The etch step (*O)2Si(OH)2 + H2O(g) → (*O)Si(OH)3 + *OH (H2O breaking the Si-O back bond; once the site has reacted with 1 H2O) on α-cristobalite SiO2(101) surface with 4.9 single silanols/nm² (simulation cell of 1.63 nm²) was studied in transition-state theory on RPBE//r²SCAN+rVV10 (remark: r2SCAN+rVV10 missed its lab check on barriers; a higher saddle may lie on the way), where its log10 of the reaction rate per free site in s⁻¹ from the gas phase at 1 Torr and 250 °C equals -9.8, its log10 of the reaction rate per free site in s⁻¹ from the gas phase at 1 Torr and 600 °C equals -5.3, its common logarithm of the rate coefficient in s⁻¹ for crossing the barrier from the adsorbed state at 25 °C equals -12.8, its common logarithm of the rate coefficient in s⁻¹ for crossing the barrier from the adsorbed state at 250 °C equals -2.2 and its common logarithm of the rate coefficient in s⁻¹ for crossing the barrier from the adsorbed state at 600 °C equals 3.4. The reaction GeH3SiH3(g) + H* → SiH3* + GeH4(g) (exchange with a surface group; the two bonds swap partners) at a surface Ge atom next to Ge on hydrogen-terminated Si(001)-2×1 surface (in-plane supercell area of 2.36 nm²) was studied in transition-state theory on RPBE//r²SCAN+rVV10 (remark: not checked against measurements), where its log10 of the reaction rate per free site (s⁻¹) from the gas phase at 1 Torr and 400 °C equals -15.3, its log10 of the reaction rate per free site (s⁻¹) from the gas phase at 1 Torr and 600 °C equals -11.1, its log10 of the reaction rate per free site (s⁻¹) from the gas phase at 1 Torr and 800 °C equals -8.4 and its log10 of the reaction rate per free site (s⁻¹) from the gas phase at 1 Torr and 1000 °C equals -6.5. Within transition-state theory on r²SCAN+rVV10, the reaction GeCl4(g) + H* → GeCl3* + HCl(g) (exchange with a surface group; the two bonds swap partners) at a surface Si atom on H/Si(110) (in-plane supercell area of 1.25 nm²) (remark: not checked against measurements) is found to have a log10 of the reaction rate per free site (s⁻¹) from the gas phase at 1 Torr and 400 °C of -12.9, a log10 of the reaction rate per free site (s⁻¹) from the gas phase at 1 Torr and 600 °C of -9.3, a log10 of the reaction rate per free site (s⁻¹) from the gas phase at 1 Torr and 800 °C of -7.0, a log10 of the reaction rate per free site (s⁻¹) from the gas phase at 1 Torr and 1000 °C of -5.4, a common logarithm of the rate coefficient in s⁻¹ for reaction from the adsorbed state at T = 400 °C of -4.0 and a common logarithm of the rate coefficient in s⁻¹ for reaction from the adsorbed state at T = 600 °C of -0.1. The reaction SiH2Cl2(g) → SiHCl2* + H* (dissociative adsorption) at the two atoms of one dimer (bare Ge and bare Ge) on 2×1-reconstructed Ge(001), otherwise Cl-terminated (A = 2.56 nm² per surface cell) was studied in transition-state theory on RPBE//r²SCAN+rVV10 (remark: r2SCAN+rVV10 missed its lab check on barriers), where its log10 of the reaction rate per free site in s⁻¹ from the gas at 1 Torr and 300 °C equals -7.3, its log10 of the reaction rate per free site in s⁻¹ from the gas at 1 Torr and 400 °C equals -6.1 and its log10 of the reaction rate per free site in s⁻¹ from the gas at 1 Torr and 500 °C equals -5.1. Within transition-state theory on rev-vdW-DF2//r²SCAN+rVV10, the ligand transfer F* + TiCl4 → Cl* + TiFCl3, which hands Cl to a top Zr atom (originally bonded to 5 F and 3 O) on fluorinated (-111) surface of monoclinic ZrO2 with 18.0 F atoms per nm² (surface area of 1.33 nm² per cell) (remark: r2SCAN+rVV10 missed its lab check on barriers; a higher saddle may lie on the way; a lower path may exist; the products lie above the transition state; the starting site has a lower form; the surface is metastable, as it has a lower form) is found to have a log10 of the reaction rate per free site (s⁻¹) from the gas at 1 Torr and 150 °C of -1.9, a log10 of the reaction rate per free site (s⁻¹) from the gas at 1 Torr and 250 °C of -1.5, a log10 of the reaction rate per free site (s⁻¹) from the gas at 1 Torr and 350 °C of -1.2, a log10 of the unimolecular rate constant in s⁻¹ at 150 °C, adsorbed state to transition state of 6.1, a log10 of the unimolecular rate constant in s⁻¹ at 250 °C, adsorbed state to transition state of 7.5 and a log10 of the unimolecular rate constant in s⁻¹ at 350 °C, adsorbed state to transition state of 8.5. Within transition-state theory on HSE06-D3(BJ)//r²SCAN+rVV10, the ligand transfer O* + SO2Cl2 → O-SO2Cl* + Cl*, which hands Cl to a top Zn atom (originally bonded to 3 O) on bare wz-ZnO(10-10) (surface area of 1.34 nm² per cell) (remark: not checked against measurements) is found to have a log10 of the reaction rate per free site (s⁻¹) from the gas at 1 Torr and 150 °C of 3.5, a log10 of the reaction rate per free site (s⁻¹) from the gas at 1 Torr and 250 °C of 2.9, a log10 of the reaction rate per free site (s⁻¹) from the gas at 1 Torr and 350 °C of 2.6, a log10 of the unimolecular rate constant in s⁻¹ at 150 °C, adsorbed state to transition state of 6.4, a log10 of the unimolecular rate constant in s⁻¹ at 250 °C, adsorbed state to transition state of 7.5 and a log10 of the unimolecular rate constant in s⁻¹ at 350 °C, adsorbed state to transition state of 8.2. Within transition-state theory on r²SCAN+rVV10, the ligand transfer F* + B(CH3)3 → CH3* + BF(CH3)2, which hands CH3 to a top Hf atom (originally bonded to 5 F and 3 O) on fluorinated monoclinic HfO2(-111), with 18.3 F per nm² (1.31 nm² cell) (remark: this method missed its lab check on barriers; the starting site has a lower form; the surface is metastable, as it has a lower form) is found to have a log10 of the reaction rate per free site (s⁻¹) from the gas at 1 Torr and 150 °C of -12.2, a log10 of the reaction rate per free site (s⁻¹) from the gas at 1 Torr and 250 °C of -9.9, a log10 of the reaction rate per free site (s⁻¹) from the gas at 1 Torr and 350 °C of -8.4, a log10 of the unimolecular rate constant in s⁻¹ at 150 °C, adsorbed state to transition state of -4.9, a log10 of the unimolecular rate constant in s⁻¹ at 250 °C, adsorbed state to transition state of -1.9 and a log10 of the unimolecular rate constant in s⁻¹ at 350 °C, adsorbed state to transition state of 0.1. Within transition-state theory on r²SCAN+rVV10, the reaction SiH2Cl2(g) → SiHCl2* + H* (dissociative adsorption; SiHCl2 goes to the C atom and H to the Si atom) at an atom of a step's edge and a top atom bonded to it (bare C and bare Si) on stepped 4H-SiC(0001) surface with bilayer steps, H-terminated except at the reaction site (A = 2.62 nm² per surface cell) (remark: this method missed its lab check on barriers) is found to have a log10 of the reaction rate per free site in s⁻¹ from the gas at 1 Torr and 1100 °C of 2.1, a log10 of the reaction rate per free site in s⁻¹ from the gas at 1 Torr and 1350 °C of 2.1, a log10 of the reaction rate per free site in s⁻¹ from the gas at 1 Torr and 1600 °C of 2.1, a log10 of the rate coefficient in s⁻¹ for crossing the barrier out of the adsorbed state at 1100 °C of 10.9, a log10 of the rate coefficient in s⁻¹ for crossing the barrier out of the adsorbed state at 1350 °C of 11.1 and a log10 of the rate coefficient in s⁻¹ for crossing the barrier out of the adsorbed state at 1600 °C of 11.2. The etch step CH3Cl(g) → CH3 (on 1 O) + Cl (on 1 Ti) (CH3Cl breaking its C-Cl bond) on bare r-TiO2(110) (r = rutile) (surface area of 1.15 nm² per cell) was studied in transition-state theory on ωB97M-V//r²SCAN+rVV10 (remark: not checked against measurements; sensitive to the slab's thickness), where its log10 of the reaction rate per free site (s⁻¹) from the gas at 1 Torr and 250 °C equals -10.6, its log10 of the reaction rate per free site (s⁻¹) from the gas at 1 Torr and 600 °C equals -5.5, its log10 of the unimolecular rate constant in s⁻¹ at 25 °C, adsorbed state to transition state equals -20.3, its log10 of the unimolecular rate constant in s⁻¹ at 250 °C, adsorbed state to transition state equals -6.5 and its log10 of the unimolecular rate constant in s⁻¹ at 600 °C, adsorbed state to transition state equals 0.9. Within transition-state theory on r²SCAN+rVV10, the etch step (*N)2HfF2 + H2O(g) → (*N)HfF2(OH) + *NH (H2O breaking the Hf-N back bond; once the site has reacted with 1 HF; Hf in place of the reacting Si atom; the site also has a dative bond to *NH; the site also has a dative bond to *NH2) on β-Si3N4(0001) with 6.0 × 10¹⁴ NH2/cm² and 6.0 × 10¹⁴ NH/cm² (simulation cell of 1.50 nm²) (remark: this method missed its lab check on barriers; a higher saddle may lie on the way) is found to have a log10 of the reaction rate per free site in s⁻¹ from the gas phase at 1 Torr and 250 °C of -3.8, a log10 of the reaction rate per free site in s⁻¹ from the gas phase at 1 Torr and 600 °C of -1.6, a common logarithm of the rate coefficient in s⁻¹ for crossing the barrier from the adsorbed state at 25 °C of -7.7, a common logarithm of the rate coefficient in s⁻¹ for crossing the barrier from the adsorbed state at 250 °C of 0.5 and a common logarithm of the rate coefficient in s⁻¹ for crossing the barrier from the adsorbed state at 600 °C of 4.9. The reaction AsH3(g) → AsH2* + H* (dissociative adsorption; AsH2 goes to the Ga atom and H to the N atom) at two bonded surface atoms (bare Ga and bare N) on clean (10-10) face of GaN (A = 1.32 nm² per surface cell) was studied in transition-state theory on ωB97M-V//r²SCAN+rVV10 (remark: r2SCAN+rVV10 missed its lab check on barriers; a higher saddle may lie on the way), where its log10 of the reaction rate per free site in s⁻¹ from the gas at 1 Torr and 700 °C equals 2.5, its log10 of the reaction rate per free site in s⁻¹ from the gas at 1 Torr and 900 °C equals 2.7, its log10 of the reaction rate per free site in s⁻¹ from the gas at 1 Torr and 1100 °C equals 2.8, its log10 of the rate coefficient in s⁻¹ for crossing the barrier out of the adsorbed state at 700 °C equals 8.8, its log10 of the rate coefficient in s⁻¹ for crossing the barrier out of the adsorbed state at 900 °C equals 9.6 and its log10 of the rate coefficient in s⁻¹ for crossing the barrier out of the adsorbed state at 1100 °C equals 10.1. Within transition-state theory on HSE06-D3(BJ)//r²SCAN+rVV10, the ligand transfer F* + GeCl4 → Cl* + GeFCl3, which hands Cl to a top Ga atom (originally bonded to 3 F and 2 O) on fluorinated β-Ga2O3(010), with 11.6 F per nm² (1.37 nm² cell) (remark: r2SCAN+rVV10 missed its lab check on barriers; the products lie above the transition state; the surface is metastable, as it has a lower form) is found to have a log10 of the reaction rate per free site (s⁻¹) from the gas at 1 Torr and 150 °C of 2.9, a log10 of the reaction rate per free site (s⁻¹) from the gas at 1 Torr and 250 °C of 2.4, a log10 of the reaction rate per free site (s⁻¹) from the gas at 1 Torr and 350 °C of 2.0, a log10 of the unimolecular rate constant in s⁻¹ at 150 °C, adsorbed state to transition state of 6.6, a log10 of the unimolecular rate constant in s⁻¹ at 250 °C, adsorbed state to transition state of 7.8 and a log10 of the unimolecular rate constant in s⁻¹ at 350 °C, adsorbed state to transition state of 8.5. The reaction Si2H6(g) → SiH3* + SiH3* (dissociative adsorption; SiH3 goes to the Si atom and SiH3 to the Sn atom) at the two atoms of one dimer (bare Si and bare Sn) on otherwise H-covered Si(001)-2×1 (2.36 nm² cell) was studied in transition-state theory on RPBE//r²SCAN+rVV10 (remark: r2SCAN+rVV10 missed its lab check on barriers; one fragment hasn't reached its own site), where its log10 of the reaction rate per free site in s⁻¹ from the gas at 1 Torr and 400 °C equals -4.9, its log10 of the reaction rate per free site in s⁻¹ from the gas at 1 Torr and 600 °C equals -3.4, its log10 of the reaction rate per free site in s⁻¹ from the gas at 1 Torr and 800 °C equals -2.4 and its log10 of the reaction rate per free site in s⁻¹ from the gas at 1 Torr and 1000 °C equals -1.7. The reaction SiH2Cl2(g) → SiH2Cl* + Cl* (dissociative adsorption) at the two atoms of one dimer (bare Si and bare Si) on H-passivated Si(001)-2×1, except at the reaction site, with a single P atom in the closest non-bonded top-layer site of the same type (P with no H attached, in-plane cell area 2.36 nm2) was studied in transition-state theory on RPBE//r²SCAN+rVV10 (remark: r2SCAN+rVV10 missed its lab check on barriers), where its log10 of the reaction rate per free site in s⁻¹ from the gas at 1 Torr and 400 °C equals -0.8, its log10 of the reaction rate per free site in s⁻¹ from the gas at 1 Torr and 600 °C equals -0.3, its log10 of the reaction rate per free site in s⁻¹ from the gas at 1 Torr and 800 °C equals 0.1 and its log10 of the reaction rate per free site in s⁻¹ from the gas at 1 Torr and 1000 °C equals 0.4. The ligand transfer O* + COCl2 → O-COCl* + Cl*, which hands Cl to a top Mo atom (originally bonded to 6 O) on bare α-MoO3(010) (1.29 nm² cell) was studied in transition-state theory on r²SCAN+rVV10 (remark: not checked against measurements; the slab may be too thin), where its log10 of the reaction rate per free site (s⁻¹) from the gas at 1 Torr and 150 °C equals -15.7, its log10 of the reaction rate per free site (s⁻¹) from the gas at 1 Torr and 250 °C equals -12.5, its log10 of the reaction rate per free site (s⁻¹) from the gas at 1 Torr and 350 °C equals -10.3, its log10 of the unimolecular rate constant in s⁻¹ at 150 °C, adsorbed state to transition state equals -8.0, its log10 of the unimolecular rate constant in s⁻¹ at 250 °C, adsorbed state to transition state equals -4.2 and its log10 of the unimolecular rate constant in s⁻¹ at 350 °C, adsorbed state to transition state equals -1.6. The etch step HCl(g) → Cl (on 1 W) + H (on 1 O) (HCl splitting its H-Cl bond, starting over W and O) on pristine monoclinic WO3(001) (surface area of 1.08 nm² per cell) was studied in transition-state theory on ωB97M-V//r²SCAN+rVV10 (remark: not checked against measurements), where its log10 of the reaction rate per free site (s⁻¹) from the gas at 1 Torr and 600 °C equals 4.2, its log10 of the unimolecular rate constant in s⁻¹ at 25 °C, adsorbed state to transition state equals 10.6, its log10 of the unimolecular rate constant in s⁻¹ at 250 °C, adsorbed state to transition state equals 11.3 and its log10 of the unimolecular rate constant in s⁻¹ at 600 °C, adsorbed state to transition state equals 11.7. Within transition-state theory on r²SCAN+rVV10, the etch step F2(g) → F (near the surface, with no covalent bond to it) + F (on 1 B) (F2 breaking its F-F bond) on monolayer h-BN (simulation cell of 1.35 nm²) (remark: not checked against measurements; a spin crossing wasn't calculated) is found to have a log10 of the reaction rate per free site in s⁻¹ from the gas phase at 1 Torr and 25 °C of 4.5, a log10 of the reaction rate per free site in s⁻¹ from the gas phase at 1 Torr and 250 °C of 4.0, a log10 of the reaction rate per free site in s⁻¹ from the gas phase at 1 Torr and 600 °C of 3.9, a common logarithm of the rate coefficient in s⁻¹ for crossing the barrier from the adsorbed state at 25 °C of 9.6, a common logarithm of the rate coefficient in s⁻¹ for crossing the barrier from the adsorbed state at 250 °C of 10.9 and a common logarithm of the rate coefficient in s⁻¹ for crossing the barrier from the adsorbed state at 600 °C of 11.7.